Calculated properties

According to rev-vdW-DF2, FeSe (space group Cmme) (biaxially strained by +2.4% in the (001) plane) has a density of states within about 0.4 eV of the Fermi level of 0.647 states/eV per atom, a largest spin moment on one atom of 1.534 μB, an energy relative to the unstrained cell of 6.212 meV/atom and a mean in-plane stress, positive in tension of 2.196 GPa.
At the DFT (PBEsol) level, pyrite CoS₂ (pressurized to 3 GPa) shows a density of states within about 0.4 eV of the Fermi level of 0.693 states/eV per atom, a spin polarisation near the Fermi level of 6.14 % and a largest spin moment on one atom of 0.358 μB. Measurements on CoS2 (pyrite type, Pa-3) at ambient pressure find an ordered moment of 0.882 μB (single crystal, for Co, 20 K, unpolarised neutron diffraction).
According to PBE+D3(BJ), TaSn₃Se₈ (space group P2/m) (biaxially strained by -0.5% in the (010) plane) has a density of states within about 0.4 eV of the Fermi level of 0.243 states/eV per atom, an energy relative to the unstrained cell of 0.320 meV/atom and a mean in-plane stress, positive in tension of -0.400 GPa.
At the PBE+D3(BJ) level, Mo₃VS₈ (space group Imm2) (+4.5% shear, axes [100] and [001]) shows a density of states within about 0.4 eV of the Fermi level of 0.245 states/eV per atom, an energy relative to the unstrained cell of 9.028 meV/atom and a shear stress of 3.770 GPa.